Computed values

Compound	Space group	System	Functional	Remark	Pt local moment for q = +3 (PAW sphere) [μB]	Pt local moment for q = +1 (PAW sphere) [μB]
rutile MgF2	P42/mnm	interstitial Pt	DFT-r2SCAN	the spin is unsure; a lower state may be missing	0.72	0.80